DFT results

Q: What does r²SCANh give for GaZn₂O₂N (Cmc2₁, no. 36)?
A: The static permittivity is 9.

Task: estimate the r²SCAN result for ZnRh2O4 (Fd-3m).
Answer: lattice thermal conductivity along a at 300 K by the Boltzmann equation in r2SCAN 52.54 W/(m K), lattice thermal conductivity along b at 300 K by the Boltzmann equation in r2SCAN 52.54 W/(m K), lattice thermal conductivity along c at 300 K by the Boltzmann equation in r2SCAN 52.54 W/(m K), free path beyond which half of the heat is carried at 300 K by the Boltzmann equation in r2SCAN 183.4 nm, mean lattice thermal conductivity with one isotope of each element at 300 K by the Boltzmann equation in r2SCAN 54.74 W/(m K) and share of the heat-carrying phonons' scattering that is by four-phonon collisions at 300 K by the Boltzmann equation in r2SCAN 6.4 %

Task: estimate the r²SCAN result for AcGe₃ (P6₃/mmc, no. 194).
Answer: shear modulus 32 GPa and Young's modulus 83 GPa

Q: What does r²SCAN+rVV10, from the Fermi surface give for pašavaite (Pb₂Pd₃Te₂)?
A: The mean plasma frequency is 3.12 eV.

Q: What does r²SCAN with independent particles and HSE06's gap give for takedaite (tricalcium borate) (gap: HSE06, wavelength: 589, thickness: 500)?
A: The spread of the onset of absorption between polarisations is 0.27 eV, the absorption coefficient at 589 nm is 0.00 per μm, the limiting solar efficiency of a film 500 nm thick is 0.0 %, the electronic permittivity by independent particles is 2.93 and the Abbe number is 63.9.

Task: estimate the r²SCAN result for InMg₂CuS₄ (Pmn2₁, no. 31).
Answer: shear modulus 23 GPa and Young's modulus 61 GPa

Task: estimate the r²SCAN result for SnAlNb₆(210) (Pm3̄, no. 200).
Answer: work function 4.2 eV

Task: estimate the phonons alone in r²SCAN, at 300 K result for ZrY₂N₂ (Immm, no. 71).
Answer: mean free path of electrons at 300 K in r2SCAN, with any correction for spin-orbit coupling 3.9 nm and phonon-limited resistivity at 300 K in r2SCAN, with any correction for spin-orbit coupling 38.29 μΩ cm

Task: estimate the r²SCAN result for ZnDyAsO (P4/nmm, no. 129) (remark: 4f moments left out).
Answer: net moment 0.0 μB per atom

Q: What does r²SCAN+rVV10 give for W₅N₆(101̄2) (P6₃/mcm, no. 193)?
A: The work function is 4.1 eV.

Q: What does AMSET without the carriers' screening of phonons (r²SCAN's bands fitted to HSE06's, with spin-orbit coupling) give for MgHg2Se3 (Imm2)?
A: The mobility of holes at 600 K by AMSET is 8 cm²/(V s), the peak power factor with holes at 600 K by AMSET is 9.1 μW/(cm K²), the Seebeck coefficient with 10¹⁹ holes per cm³ at 600 K by AMSET is 423 μV/K, the peak figure of merit with holes at 600 K for an assumed lattice is 0.37, the mobility of holes at 600 K by AMSET along the second-best axis is 6 cm²/(V s) and the rate at which polar phonons scatter holes in the pure crystal at 600 K is 274.6 per ps.

Q: What does r²SCAN give for Fe₅MnGe₃ (P3̄1m, no. 162) (remark: the magnetic order is undecided)?
A: The net moment is 1.3 μB per atom.